Computed values

- YCrGe3 in P6_3/mmc, No. 194: r2SCAN (remark: doubtful: it includes the strain energy of another functional's geometry) E_form -0.37 eV atom⁻¹
- CuGaCl4 in C2/m, No. 12: MACE-MPA-0+D3(BJ) (machine-learned potential) E_form -0.98 eV atom⁻¹
- Ti2CrN3 in C2/c, No. 15: r2SCAN (remark: doubtful: it includes the strain energy of another functional's geometry) E_form -1.54 eV atom⁻¹
- BaSrHf2O6 in Fm-3m: PBE E_form -3.34 eV atom⁻¹
- Hg6SSe3Te2 in P3m1, No. 156: PBEsol E_form -0.15 eV atom⁻¹
- Eu2SiO4 in P2_1/c, No. 14: PBE+U E_form -3.38 eV atom⁻¹
- rock salt LiBr in Fm-3m, No. 225: r2SCAN E_form -1.84 eV atom⁻¹; vs measured: formation enthalpy = -350.2 kJ/mol (298 K)
- FeCdIn8 in C222: PBEsol E_form 0.12 eV atom⁻¹
- Sr2HfSnO6 in P4/mmm, No. 123: PBE (remark: doubtful: it includes the strain energy of another functional's geometry) E_form -2.73 eV atom⁻¹
- Pb4SnSe5 in I4/mmm, No. 139: MS2 (remark: doubtful: it includes the strain energy of another functional's geometry) E_form -0.51 eV atom⁻¹
- WReS4, two-dimensional crystal: PET-MAD-S 1.6 (machine-learned potential) E_form -0.66 eV atom⁻¹
- SnSi4Ge5 in I-4m2: PBEsol (remark: doubtful: it includes the strain energy of another functional's geometry) E_form 0.05 eV atom⁻¹
- ZrPtSi2 in Pmc2_1, No. 26: PBE E_form -0.58 eV atom⁻¹
- Li4AgI5 in I4/mmm, No. 139: PET-MAD-S 1.6 (machine-learned potential) E_form -1.28 eV atom⁻¹
- InAl2PAs2 in Imm2, No. 44: PBE+D4 (remark: doubtful: it includes the strain energy of another functional's geometry) E_form -0.36 eV atom⁻¹
- MnCoFe3Ni3 in P-4m2, No. 115: SevenNet-l3i5 (machine-learned potential) (remark: not the ground state) E_form 0.00 eV atom⁻¹
- 1T-TiTe2 in P-3m1: r²SCAN+rVV10 E_form -0.84 eV atom⁻¹; vs measured: formation enthalpy = -50.9 kcal/mol
- Al4B4N7Sb in Pmm2: LDA (remark: doubtful: it includes the strain energy of another functional's geometry) E_form -0.60 eV atom⁻¹
- Hf3SnO8 in Amm2, No. 38: r2SCAN E_form -3.34 eV atom⁻¹
- SnCd3Se2Te2 in Pm, No. 6: SevenNet-0 (machine-learned potential) (remark: doubtful: it includes the strain energy of another functional's geometry) E_form -0.39 eV atom⁻¹
- La2NiVO6 in P4/mmm: PBE E_form -2.58 eV atom⁻¹
- BaCo4InO7 in Cmc2_1, No. 36: PBE+U E_form -1.72 eV atom⁻¹
- MgCu2SiO4 in P-3m1, No. 164: SevenNet-0 (machine-learned potential) E_form -1.38 eV atom⁻¹
- ordered Ge0.3Si0.7 in R3m, No. 160: PET-OMat-S (machine-learned potential) E_form 0.02 eV atom⁻¹
- Ta3Mg in Pm-3n, No. 223: r2SCAN E_form 0.34 eV atom⁻¹
- Be3VO4 in Pm-3m: revPBE E_form -1.66 eV atom⁻¹
- CuAu-ordered InGaSb2 in P-4m2: PBE+D4 (remark: doubtful: it includes the strain energy of another functional's geometry) E_form -0.05 eV atom⁻¹
- AuAlTe2 in R3m, No. 160: PBEsol E_form -0.16 eV atom⁻¹
- LaGaAlSb3 in P3m1: PBEsol E_form -0.18 eV atom⁻¹
- TiPtSi in F-43m, No. 216: PBE E_form -0.96 eV atom⁻¹
- Ta2W2S5Se3 in Cm, No. 8: RPBE (remark: doubtful: it includes the strain energy of another functional's geometry) E_form -0.69 eV atom⁻¹
- TiMoN2 in P-3m1, No. 164: PBEsol E_form -1.21 eV atom⁻¹